Simulation summary

Formula, Space group, Method, Remark, Result
Sc6Ir5Cu, Immm, DFT-r2SCAN, "metallic, and in good metals electrons carry most of the heat", B/G 2.63; longitudinal acoustic velocity 4.77 km/s; shear sound velocity 2.40 km/s; mean sound velocity v_m 2.69 km/s; θ_D 314 K; minimum lattice thermal conductivity 0.82 W/(m K)
PbC4N6, "Pnma, No. 62", DFT-r2SCAN, -, ΔE(VB1–VB2) 0.00 eV